{"formula": "Hf3SeS4Te", "case": "sheet", "xc": "DFT-r2SCAN", "remark": "doubtful: it includes the strain energy of another functional's geometry", "mixing enthalpy ΔH_mix with respect to Hf3Se5Te and Hf3S5Te in the same 2D structure [meV atom⁻¹]": -0.779}